Calculated properties

crystal	system	theory	remark	log10 of the net rate per site in s⁻¹, ignoring competing reactions (250 °C)	log10 of the net rate per site in s⁻¹, ignoring competing reactions (350 °C)
bare TiN(100)	reaction Mo(MeCp)(CO)2(NO) → O* + C8H7MoNO2* (Mo(MeCp)(CO)2(NO) = dicarbonyl(methylcyclopentadienyl)(nitrosyl)molybdenum) at a full inhibitor layer of bis(dimethylamino)dimethylsilane (bound by SiMe2(NMe2)2 → SiC4H12N* + C2H6N*; 1.1 per nm²), 1.78 nm² cell, gas at 10 Pa	transition-state theory on r2SCAN+rVV10	not checked against measurements; from a constrained structure, not a true saddle; its electronic state is in doubt; the rate leaves out the wait in a deeper state, so may be far too fast; the top may be a constrained point on the way into the layer; the top may be too high; with estimated vibrations	1.4	0.7